Calculated properties

DFT-r2SCAN gives a Zn atom (bonded to 4 O; 3.76 Å from the defect) at an O vacancy holding one H (charge +1; as H on metal; the missing O was bonded to 1 Ga and 3 Zn; nearest metals Ga at 1.9 Å, Zn at 2.1 Å, Zn at 2.7 Å, Zn at 3.3 Å and Zn at 3.4 Å) in low-density a-InGaZnO4 model with ρ = 5.53 g·cm⁻³ (remark: not checked against measurements; a learned potential made the glass; without the cell's charged background, about 0.2 eV higher per unit of positive charge; with the core hole its sign may differ) an initial-state Zn 1s binding-energy shift (relative to its element's mean in the defect-free film) of -0.27 eV and an initial-state Zn 1s binding-energy shift (relative to the same atom without the defect) of -0.03 eV.